Simulation summary

At the optB86b-vdW on r2SCAN geometries level, beryllium diffusion via vacancies in dipalladium silicide (#189) (on Pd's site, paired with a vacancy of Pd) (remark: the same calculation in r2SCAN missed its lab check; the whole cell distorts, so it may depend on the cell's size) shows an activation energy of diffusion at a fixed vacancy concentration of 0.82 eV. At the optB86b-vdW on r2SCAN geometries level, Ge migration by the vacancy mechanism in HfC (Fm-3m) (on C's site, paired with a vacancy of C) (remark: the same calculation in r2SCAN missed its lab check) shows an activation energy of diffusion at a fixed vacancy concentration of 3.41 eV. At the RPBE on r2SCAN geometries level, niobium diffusion via vacancies in tantalum disilicide (#180) (on Ta's site, paired with a vacancy of Ta) (remark: the same calculation in r2SCAN missed its lab check; an upper bound) shows an activation energy of diffusion at a fixed vacancy concentration of 5.28 eV. At the PBEsol on r2SCAN geometries level, osmium diffusion via vacancies in ruthenium monoaluminide (#221) (on Al's site, paired with a vacancy of Al) (remark: the same calculation in r2SCAN missed its lab check; an upper bound; a lower path may be missing; the vacancy wasn't relaxed in its final electronic state) shows an activation energy of diffusion at a fixed vacancy concentration of 3.80 eV. According to optB86b-vdW on r2SCAN geometries, indium diffusion via vacancies in tungsten monocarbide (#187) (on C's site, paired with a vacancy of C) (remark: the same calculation in r2SCAN missed its lab check; an upper bound) has an activation energy of diffusion at a fixed vacancy concentration of 2.63 eV. At the PBEsol on r2SCAN geometries level, nickel diffusion via vacancies in AlOs (#221) (on Al's site, paired with a vacancy of Al) (remark: the same calculation in r2SCAN missed its lab check; an upper bound) shows an activation energy of diffusion at a fixed vacancy concentration of 3.72 eV. At the r²SCAN level, magnesium diffusion via vacancies in zirconium disilicide (#63) (on Si's site, paired with a vacancy of Si, axes c < a < b) (remark: this method missed its lab check) shows an activation energy of diffusion at a fixed vacancy concentration of 1.36 eV. According to r²SCAN, rhodium diffusion via vacancies in tantalum(III) nitride (#187) (on Ta's site, paired with a vacancy of Ta) (remark: this method missed its lab check) has an activation energy of diffusion at a fixed vacancy concentration of 2.48 eV.